Relaxed structures from a DFT study of Ga on Ge's site next to Si on Ge's site in GeO2 (P42/mnm)

They can include metastable forms and reference structures, such as a clean host or a free molecule. Learned potentials proposed many of the starting structures, and made any amorphous part.

A periodic cell (GaGe46O96Si, charge -1), relaxed in r2SCAN:
144
Lattice="0 8.8232 8.6103 8.8232 0 -8.6103 0 8.8232 -8.6103" pbc="T T T"
O 7.475 7.47 -14.35
O 7.968 5.266 -12.915
Ge 6.62 6.615 -12.914
O 7.971 9.683 -12.918
O 7.461 7.491 -11.488
Ge 4.411 8.823 -11.474
Ge 8.817 8.825 -11.481
O 5.767 10.179 -11.487
O 7.476 11.888 -11.484
O 7.95 5.285 -10.084
O 7.969 14.089 -10.06
Ge 6.639 6.595 -10.046
O 5.27 7.964 -10.039
O 3.552 9.683 -10.04
O 7.963 9.679 -10.042
Ge 6.615 11.027 -10.048
O 5.267 12.375 -10.042
O 7.44 3.029 -8.606
Ge 4.418 4.414 -8.607
O 5.779 5.748 -8.599
O 3.058 7.47 -8.609
O 7.486 7.456 -8.599
Ge 4.411 8.823 -8.602
Ge 8.821 8.816 -8.607
O 5.764 10.176 -8.609
O 7.474 11.886 -8.614
O 5.764 14.584 -8.611
O 7.474 16.294 -8.611
O 7.969 0.849 -7.167
Ge 6.632 2.221 -7.173
O 5.26 3.558 -7.167
O 3.55 5.267 -7.176
Ge 2.205 6.617 -7.174
Ge 6.654 6.58 -7.156
O 0.855 7.963 -7.176
O 5.272 7.962 -7.175
O 3.55 9.684 -7.175
O 7.968 9.684 -7.176
Ge 6.618 11.03 -7.174
Ge 2.168 11.067 -7.156
O 5.272 12.38 -7.176
O 7.968 14.09 -7.179
Ge 6.618 15.44 -7.175
O 7.977 5.257 -7.035
O 5.774 1.363 -5.742
O 3.058 3.064 -5.74
O 7.506 3.095 -5.734
Ge 4.409 4.416 -5.738
O 1.35 5.762 -5.739
O 5.735 5.778 -5.728
O 3.058 7.47 -5.736
O 7.457 7.5 -5.728
Ge 0.004 8.821 -5.738
Ge 4.411 8.823 -5.745
Ge 8.819 8.826 -5.738
O 1.365 10.147 -5.728
O 5.765 10.177 -5.736
O 3.088 11.869 -5.728
O 7.473 11.885 -5.739
Ge 4.414 13.231 -5.738
O 5.765 14.583 -5.74
O 7.993 5.242 -4.372
O 0.83 12.405 -4.372
Ge 2.203 2.209 -4.304
Ge 6.634 2.223 -4.318
O 0.854 3.557 -4.305
O 5.271 3.56 -4.308
O 3.552 5.264 -4.301
Ge 2.204 6.617 -4.297
Ge 6.629 6.605 -4.312
O 0.852 7.964 -4.301
O 5.268 7.967 -4.302
O 3.554 9.68 -4.302
O 7.971 9.683 -4.301
Ge 2.193 11.041 -4.312
Ge 6.618 11.03 -4.297
O 5.271 12.383 -4.301
O 3.551 14.087 -4.308
O 5.265 16.793 -4.308
O 3.079 3.05 -2.877
Ge 4.412 4.406 -2.87
O 5.777 5.75 -2.877
O 1.358 5.77 -2.866
O 3.063 7.475 -2.865
O 7.485 7.458 -2.877
Ge 4.411 8.823 -2.875
O 1.338 10.189 -2.877
O 5.76 10.172 -2.865
O 3.046 11.897 -2.877
O 7.465 11.877 -2.866
Ge 0 13.235 -2.905
Ge 4.41 13.241 -2.87
O 1.346 14.582 -2.873
O 5.743 14.597 -2.877
O 3.056 16.291 -2.877
Ge 0 4.412 -2.844
O 0.873 3.539 -1.474
Ge 2.183 2.228 -1.436
O 3.569 5.27 -1.438
Ge 2.208 6.621 -1.421
Ge 6.618 6.616 -1.438
O 0.858 7.981 -1.438
O 5.271 7.964 -1.441
O 3.552 9.683 -1.441
O 7.965 9.666 -1.438
Ge 2.204 11.03 -1.438
Ge 6.614 11.026 -1.421
O 0.854 12.381 -1.449
O 5.254 12.377 -1.438
O 3.556 14.095 -1.432
Ge 2.208 15.443 -1.438
O 0.859 16.791 -1.432
Ge 0.001 0.007 0.003
O 1.336 1.368 0.012
O 3.044 3.075 0.012
Ga 0 4.412 0.035
Ge 4.404 4.41 0.003
O 1.383 5.795 0.004
O 3.079 7.491 0.007
Ge 4.411 8.823 0.001
O 1.348 10.176 -0.001
O 5.744 10.156 0.007
O 3.059 11.886 -0.001
Ge 0 13.235 -0.011
O 1.349 14.584 -0.004
O 3.563 5.266 1.444
Ge 2.19 6.602 1.437
O 0.854 7.975 1.444
O 5.269 7.966 1.444
O 3.554 9.681 1.444
Ge 2.205 11.03 1.435
O 0.854 12.38 1.431
O 0.845 3.566 1.575
Si 0 4.412 2.859
O 1.316 5.728 2.876
O 3.049 7.461 2.869
Ge 4.411 8.823 2.872
O 1.347 10.177 2.871
Ge 0 13.235 2.875
Ge 2.188 6.601 4.292
O 0.852 7.964 4.302
O 3.557 9.677 4.302
Ge 0.005 8.822 5.74
O 1.362 10.156 5.733

A periodic cell (GaGe46O96Si, charge +1, net moment 2 μB), relaxed in HSEsol:
144
Lattice="0 8.7437 8.5478 8.7437 0 -8.5478 0 8.7437 -8.5478" pbc="T T T"
O 7.399 7.415 -14.255
Ge 8.739 8.733 -14.247
O 7.906 9.605 -12.83
Ge 6.577 10.939 -12.824
Ge 8.679 4.436 -11.457
O 7.389 7.428 -11.415
Ge 4.382 8.733 -11.413
Ge 8.739 8.746 -11.398
O 5.712 10.078 -11.402
O 7.406 11.783 -11.395
Ge 8.742 13.117 -11.397
O 7.863 5.253 -10.049
Ge 6.555 6.561 -9.983
O 5.23 7.885 -9.978
O 3.55 9.565 -9.961
O 7.891 9.586 -9.969
Ge 6.558 10.923 -9.971
O 5.207 12.255 -9.965
O 7.891 13.968 -9.977
Ge 8.739 13.12 -8.557
O 7.424 3.013 -8.544
Ge 4.377 4.373 -8.544
Ga 8.6 4.515 -8.502
O 5.738 5.693 -8.536
O 3.046 7.405 -8.545
O 7.422 7.377 -8.536
Ge 4.412 8.704 -8.54
Ge 8.742 8.738 -8.544
O 5.71 10.069 -8.545
O 7.401 11.778 -8.55
O 7.9 0.856 -7.118
Ge 6.567 2.2 -7.124
O 5.232 3.532 -7.114
O 3.525 5.22 -7.122
Ge 2.19 6.555 -7.123
Ge 6.563 6.552 -7.091
O 0.857 7.904 -7.127
O 5.231 7.884 -7.11
O 3.548 9.568 -7.127
O 7.896 9.591 -7.122
Ge 2.258 10.858 -7.109
Ge 6.561 10.925 -7.123
O 5.211 12.259 -7.127
O 7.891 13.968 -7.134
Ge 6.552 15.307 -7.125
O 7.881 5.234 -6.941
O 5.73 1.363 -5.698
O 3.029 3.04 -5.694
O 7.478 3.083 -5.705
Ge 4.368 4.376 -5.693
O 1.337 5.712 -5.7
O 5.674 5.733 -5.673
O 3.038 7.405 -5.694
O 7.382 7.441 -5.673
Ge 4.382 8.733 -5.677
Ge 8.74 8.747 -5.693
O 1.341 10.08 -5.706
O 5.71 10.077 -5.694
O 3.036 11.774 -5.706
O 7.404 11.779 -5.7
Ge 4.382 13.12 -5.7
O 5.7 14.46 -5.707
Si 8.684 4.432 -5.618
O 3.517 0.855 -4.273
Ge 2.172 2.2 -4.275
O 5.23 3.526 -4.274
O 3.513 5.209 -4.262
O 7.897 5.218 -4.298
Ge 2.189 6.554 -4.272
Ge 6.549 6.566 -4.266
O 0.846 7.889 -4.272
O 5.214 7.901 -4.251
O 3.513 9.602 -4.273
O 7.907 9.603 -4.262
Ge 6.562 10.927 -4.272
Ge 2.161 10.954 -4.274
O 0.807 12.309 -4.32
O 5.227 12.269 -4.272
O 3.511 13.953 -4.282
O 7.873 13.986 -4.319
Ge 2.176 15.283 -4.276
Ge 6.539 15.32 -4.285
O 5.211 16.648 -4.294
O 1.322 10.098 -2.856
O 3.017 11.793 -2.856
Ge 4.37 13.12 -2.851
O 5.687 14.47 -2.867
O 3.037 16.147 -2.854
O 3.029 3.034 -2.833
Ge 4.381 4.376 -2.844
O 1.336 5.683 -2.833
O 5.714 5.706 -2.845
O 3.024 7.402 -2.845
O 7.409 7.401 -2.845
Ge 8.739 8.734 -2.844
Ge 4.359 8.757 -2.844
O 5.713 10.091 -2.845
O 7.433 11.779 -2.833
O 1.333 14.453 -2.847
O 0.867 3.505 -1.462
Ge 2.265 2.107 -1.422
O 3.523 5.22 -1.421
Ge 2.188 6.566 -1.411
Ge 6.552 6.563 -1.423
O 0.844 7.891 -1.426
O 5.215 7.901 -1.425
O 3.516 9.599 -1.425
O 7.896 9.592 -1.421
Ge 2.181 10.934 -1.423
Ge 6.549 10.927 -1.411
O 0.846 12.27 -1.428
O 5.224 12.271 -1.426
O 3.529 13.968 -1.422
Ge 2.193 15.301 -1.423
O 0.861 16.652 -1.417
O 1.321 1.377 0.011
O 2.995 3.051 0.011
Ge 4.376 4.385 0.003
O 1.358 5.691 0.004
O 5.705 5.715 0.001
O 3.034 7.415 0.008
O 7.401 7.41 0.001
Ge 4.368 8.747 0.002
Ge 8.73 8.739 0.003
O 1.336 10.078 0.001
O 5.701 10.081 0.008
O 3.037 11.779 0.001
O 1.338 14.458 -0.002
O 3.516 5.215 1.429
Ge 2.172 6.549 1.424
O 0.84 7.883 1.434
O 5.213 7.902 1.431
O 3.518 9.598 1.431
Ge 2.182 10.933 1.423
O 0.847 12.268 1.413
O 0.829 3.542 1.6
O 1.289 5.637 2.842
O 3.009 7.386 2.85
Ge 4.359 8.756 2.844
Ge 0 13.115 2.824
O 1.332 10.087 2.854
O 0.846 7.885 4.274
O 0.832 12.283 4.269
O 1.338 10.087 5.715

A periodic cell (GaGe46O96Si, net moment 1 μB), relaxed in HSEsol:
144
Lattice="0 8.7437 8.5478 8.7437 0 -8.5478 0 8.7437 -8.5478" pbc="T T T"
O 7.405 7.406 -14.247
Ge 8.737 8.735 -14.247
Ge 6.558 6.558 -12.822
O 7.904 9.608 -12.83
Ge 6.577 10.942 -12.826
O 7.389 7.433 -11.412
Ge 8.739 8.746 -11.398
Ge 4.363 8.753 -11.398
O 5.712 10.086 -11.403
O 7.408 11.785 -11.397
O 7.862 5.253 -10.043
Ge 6.565 6.55 -9.983
O 5.224 7.891 -9.98
O 3.517 9.598 -9.961
O 7.891 9.593 -9.971
Ge 6.554 10.927 -9.972
O 5.214 12.261 -9.965
O 7.893 13.966 -9.977
Ga 8.679 4.436 -8.56
Ge 4.391 8.724 -8.557
Ge 8.736 0.002 -8.544
O 7.393 3.006 -8.533
Ge 4.377 4.374 -8.547
O 5.728 5.696 -8.54
O 3.038 7.405 -8.546
O 7.419 7.387 -8.54
Ge 8.741 8.738 -8.547
O 5.71 10.077 -8.546
O 7.403 11.779 -8.549
Ge 8.741 13.118 -8.55
O 7.891 0.846 -7.115
Ge 6.558 2.198 -7.129
O 5.222 3.529 -7.114
O 3.521 5.22 -7.125
Ge 6.579 6.536 -7.104
Ge 2.188 6.554 -7.121
O 0.853 7.899 -7.124
O 5.231 7.884 -7.123
O 3.548 9.567 -7.123
O 7.895 9.594 -7.125
Ge 2.261 10.854 -7.113
Ge 6.561 10.927 -7.121
O 5.216 12.262 -7.124
O 7.893 13.966 -7.125
Ge 6.556 15.303 -7.123
O 7.9 5.215 -6.979
O 5.73 1.362 -5.699
O 3.034 3.037 -5.699
O 7.476 3.082 -5.709
Ge 4.367 4.377 -5.696
O 1.337 5.713 -5.698
O 5.683 5.728 -5.683
O 3.038 7.405 -5.695
O 7.387 7.433 -5.684
Ge 4.391 8.724 -5.687
Ge 8.738 8.748 -5.696
O 1.342 10.078 -5.706
O 5.711 10.077 -5.695
O 3.038 11.773 -5.706
O 7.402 11.778 -5.698
Ge 4.381 13.121 -5.699
Ge 8.741 13.118 -5.697
O 5.709 14.454 -5.7
Si 8.683 4.432 -5.64
O 5.238 3.53 -4.28
O 3.521 5.216 -4.268
O 7.899 5.216 -4.309
Ge 2.186 6.558 -4.268
Ge 6.552 6.563 -4.271
O 0.848 7.902 -4.275
O 5.219 7.896 -4.258
O 3.516 9.599 -4.28
O 7.899 9.594 -4.268
Ge 6.557 10.929 -4.267
Ge 2.163 10.952 -4.278
O 0.807 12.308 -4.327
O 5.214 12.267 -4.275
O 3.508 13.955 -4.282
O 7.894 13.965 -4.28
Ge 2.173 15.282 -4.279
O 5.213 16.645 -4.282
O 3.05 3.024 -2.855
O 1.321 10.101 -2.858
O 3.014 11.794 -2.858
Ge -0.001 13.116 -2.855
Ge 4.37 13.12 -2.85
O 5.682 14.47 -2.864
O 3.029 16.147 -2.855
Ge 0.001 4.37 -2.841
Ge 4.374 4.367 -2.848
O 1.342 5.717 -2.85
O 5.717 5.702 -2.849
O 3.034 7.411 -2.845
O 7.413 7.398 -2.849
Ge 4.36 8.755 -2.847
O 5.704 10.081 -2.845
O 7.398 11.773 -2.85
O 1.33 14.451 -2.849
O 0.854 3.517 -1.457
Ge 2.155 2.217 -1.428
O 3.528 5.218 -1.424
Ge 2.186 6.556 -1.416
Ge 6.553 6.562 -1.425
O 0.849 7.901 -1.427
O 5.218 7.897 -1.427
O 3.514 9.601 -1.427
O 7.897 9.587 -1.424
Ge 2.182 10.933 -1.424
Ge 6.559 10.929 -1.416
O 0.846 12.269 -1.428
O 5.214 12.267 -1.427
O 3.522 13.968 -1.423
Ge 2.188 15.305 -1.424
O 0.854 16.645 -1.417
O 1.32 1.367 0.027
O 3.004 3.051 0.027
Ge 4.369 4.379 0.004
O 1.365 5.722 0.015
O 5.708 5.711 0.001
O 3.043 7.421 0.003
O 7.404 7.408 0.001
Ge 4.369 8.746 0.001
O 1.335 10.081 0.001
O 5.694 10.072 0.003
O 3.034 11.78 0.001
O 1.336 14.456 -0.001
O 3.525 5.224 1.433
Ge 2.173 6.557 1.419
O 0.842 7.894 1.434
O 5.218 7.897 1.434
O 3.522 9.593 1.434
Ge 2.183 10.932 1.425
O 0.846 12.269 1.423
O 0.841 3.53 1.6
O 1.29 5.639 2.839
O 3.01 7.385 2.849
O 1.335 10.081 2.849
Ge 4.37 8.745 2.85
O 0.842 7.877 4.267
O 3.521 9.594 4.266
Ge 2.181 10.934 4.272
O 0.848 12.268 4.269
Ge 0.005 8.741 5.699
O 1.347 10.065 5.693

A periodic cell (GaGe46O96Si, charge -1), relaxed in HSEsol:
144
Lattice="0 8.7437 8.5478 8.7437 0 -8.5478 0 8.7437 -8.5478" pbc="T T T"
O 7.409 7.404 -14.246
O 7.895 5.22 -12.822
Ge 6.56 6.555 -12.82
O 7.898 9.597 -12.824
O 7.394 7.425 -11.404
Ge 4.371 8.744 -11.391
Ge 8.738 8.745 -11.397
O 5.713 10.086 -11.404
O 7.41 11.782 -11.4
O 7.876 5.239 -10.012
Ge 6.578 6.538 -9.973
O 5.224 7.892 -9.967
O 3.519 9.596 -9.967
O 7.891 9.593 -9.969
Ge 6.555 10.928 -9.975
O 5.221 12.263 -9.969
O 7.896 13.963 -9.986
O 7.407 11.78 -8.552
O 7.373 3.002 -8.544
Ge 4.379 4.374 -8.545
O 5.724 5.697 -8.536
O 3.032 7.404 -8.547
O 7.418 7.391 -8.536
Ge 4.371 8.744 -8.54
Ge 8.742 8.737 -8.545
O 5.711 10.083 -8.547
O 5.711 14.451 -8.548
O 7.408 16.148 -8.548
O 7.896 0.842 -7.115
Ge 6.573 2.201 -7.121
O 5.213 3.525 -7.115
O 3.517 5.22 -7.124
Ge 6.592 6.523 -7.104
Ge 2.185 6.557 -7.122
O 0.848 7.89 -7.124
O 5.225 7.89 -7.122
O 3.518 9.598 -7.122
O 7.895 9.598 -7.124
Ge 6.558 10.93 -7.122
Ge 2.151 10.964 -7.104
O 5.226 12.268 -7.124
O 7.896 13.963 -7.127
Ge 6.558 15.301 -7.123
O 7.902 5.213 -6.985
O 5.72 1.349 -5.7
O 3.031 3.037 -5.698
O 7.439 3.068 -5.692
Ge 4.369 4.376 -5.696
O 1.337 5.709 -5.697
O 5.681 5.725 -5.687
O 3.031 7.404 -5.695
O 7.39 7.434 -5.687
Ge 0.004 8.741 -5.696
Ge 4.371 8.744 -5.702
Ge 8.739 8.747 -5.696
O 1.353 10.054 -5.687
O 5.712 10.084 -5.695
O 3.062 11.763 -5.687
O 7.406 11.779 -5.697
Ge 4.374 13.112 -5.696
O 5.712 14.45 -5.698
Ge 2.183 2.189 -4.272
Ge 6.574 2.203 -4.287
O 0.848 3.524 -4.274
O 5.225 3.527 -4.277
O 3.519 5.217 -4.269
O 7.919 5.196 -4.338
Ge 6.569 6.546 -4.281
Ge 2.185 6.557 -4.266
O 0.845 7.891 -4.269
O 5.221 7.894 -4.271
O 3.521 9.594 -4.271
O 7.898 9.596 -4.269
Ge 2.174 10.942 -4.281
Ge 6.558 10.931 -4.266
O 0.824 12.291 -4.338
O 5.224 12.27 -4.269
O 3.518 13.961 -4.277
O 5.219 16.64 -4.277
O 3.053 3.022 -2.856
O 5.723 5.697 -2.855
O 7.418 7.392 -2.855
Ge 4.371 8.744 -2.853
O 1.325 10.096 -2.855
O 3.02 11.79 -2.855
Ge 0 13.116 -2.883
O 1.333 14.449 -2.852
O 5.69 14.465 -2.856
O 3.03 16.146 -2.856
Ge 0 4.372 -2.824
Ge 4.373 4.367 -2.849
O 1.344 5.717 -2.846
O 3.036 7.409 -2.844
O 5.707 10.079 -2.844
O 7.399 11.771 -2.846
Ge 4.37 13.121 -2.849
O 0.867 3.505 -1.465
Ge 2.165 2.206 -1.425
O 3.536 5.223 -1.427
Ge 2.188 6.561 -1.411
Ge 6.559 6.557 -1.428
O 0.851 7.908 -1.427
O 5.224 7.891 -1.43
O 3.519 9.596 -1.43
O 7.892 9.579 -1.427
Ge 2.184 10.931 -1.428
Ge 6.555 10.927 -1.411
O 0.847 12.268 -1.439
O 5.207 12.265 -1.427
O 3.522 13.968 -1.421
Ge 2.188 15.304 -1.427
O 0.852 16.638 -1.421
Ge 0.001 0.007 0.003
O 1.325 1.353 0.012
O 3.019 3.047 0.012
Ga 0 4.372 0.035
Ge 4.364 4.37 0.003
O 1.37 5.742 0.004
O 3.051 7.424 0.007
Ge 4.371 8.744 0.001
O 1.335 10.083 -0.001
O 5.692 10.064 0.007
O 3.032 11.78 -0.001
Ge 0 13.116 -0.011
O 1.336 14.452 -0.004
O 3.53 5.219 1.433
Ge 2.17 6.543 1.427
O 0.847 7.902 1.433
O 5.222 7.893 1.434
O 3.521 9.595 1.434
Ge 2.185 10.93 1.425
O 0.847 12.268 1.421
O 0.84 3.531 1.563
Si 0 4.372 2.839
O 3.023 7.395 2.848
O 1.334 10.084 2.85
O 1.304 5.676 2.856
Ge 4.371 8.744 2.851
Ge 0 13.116 2.854
Ge 2.169 6.541 4.261
O 0.845 7.891 4.271
O 3.524 9.591 4.271
Ge 0.005 8.742 5.698
O 1.349 10.062 5.691
